Crystal; System; Method; Remark; Result
dried amorphous SiO2, with strained, exposed Si and 1.4 free OH per nm²; "surface O atom (bonded to H and Si; donating an H bond to O; 0.8 Å below the adsorbate-free surface's top heavy atom) beside reacted HCOOH (split into CHO2 (on Si) and H (on O)), coverage 0.69 per nm²"; r2SCAN+rVV10; "one small patch, and a learned potential made the glass; the surface is metastable, as it has a lower form; other products may be lower"; "O–H bond length 0.97 Å; O–Si bond length 1.61 Å; H···O hydrogen-bond length (as donor) 2.03 Å"
amorphous Al2O3 with 7.2 OH per nm²; "surface O atom (bonded to H and 2 Al; accepting an H bond from O, donating an H bond to Cl, donating an H bond to O; 2.5 Å below the adsorbate-free surface's top heavy atom) beside reacted ClF3 (split into ClFO (with O from the slab, with no bond to the surface) and 2 × F (on Al)), coverage 0.90 per nm²"; r2SCAN+rVV10; "one small patch, and a learned potential made the glass; the surface is metastable, as it has a lower form; other products may be lower"; "O–H bond length 1.02 Å; smallest bond length d(O–Al) 1.80 Å; longest O–Al bond length 1.83 Å; H···O hydrogen-bond length (as donor) 1.54 Å; H···Cl hydrogen-bond length (as donor) 2.32 Å; H···acceptor distance of the hydrogen bond accepted from O 1.97 Å"